Crystal, Symmetry, Case, Theory, Result
TiVO4, No. 113, 2 + 2 superlattice, GGA-PBE, D(E) averaged from about 0.4 eV below to about 0.4 eV above EF 0.388 states/eV per atom; spin polarization near EF 86.70 %; largest on-site spin moment 0.826 μB
Ta6BSi2, No. 189, -, GGA-PBE, calculated energy gap 0.00 eV
RbCaYTe3, No. 63, -, MACE-MPA-0 (machine-learned potential), compression modulus 14 GPa
HfTiMo2CN3, P3m1, 1 + 1 superlattice, MACE-MPA-0 (machine-learned potential), atomic volume 10.7 Å3/atom
BeSiCS, -, "isolated sheet, two layers, parallel, S over S", PBE+D3, interlayer binding energy of the bilayer 0.375 J/m2
CdI2, -, "isolated sheet, two layers, turned 180°, I over a deeper I", HSE06@PBE, conduction band minimum below the vacuum level 3.67 eV
Ni2PtSi, No. 25, -, GGA-PBE, density 11.53 g cm⁻³; mean nearest-neighbor separation 2.432 Å; a 2.732 Å; lattice parameter b 3.382 Å; unit-cell parameter c 5.309 Å; mean bond length at the Pt site for 10-fold coordination 2.637 Å
CaLa, P4/nmm, 2 + 2 superlattice, PBE+D3, atomic volume 38.0 Å3/atom